crystal; symmetry; system; method; remark; calculated electronic band gap [eV]
HgZnSeS; Cc, no. 9; +1.2% uniaxial strain along [010]; DFT-LDA; doubtful: the gap is so narrow that the bands may be crossed or inverted; 0.06